Simulation summary

* Fe2Ni3Al3 in Amm2: EAM (force field) Debye characteristic temperature from elastic data 398.7 K
* ordered Cs0.5Rb1.5PdH4 in P-4, #81: r2SCAN meta-GGA Debye characteristic temperature from elastic data 159.9 K
* TaCuZn2 in P4/mmm: DFT (PBEsol) Debye characteristic temperature from elastic data 342.6 K
* ordered Tl2S0.5Se0.5 in P-1, #2: r2SCAN meta-GGA Debye characteristic temperature from elastic data 101.3 K
* Mn2PtNi6 in C2/m: PET-OMat-S (machine-learned potential) Debye characteristic temperature from elastic data 440.9 K
* ordered In0.25Al0.75As in Pmm2, #25: PET-OMat-S (machine-learned potential) Debye characteristic temperature from elastic data 331.7 K
* intermetallic ZrRuIn in Cmcm, #63: DFT (PBEsol) Debye characteristic temperature from elastic data 315.9 K
* Na5HCl4 in I4/mmm, #139: WC Debye characteristic temperature from elastic data 325.6 K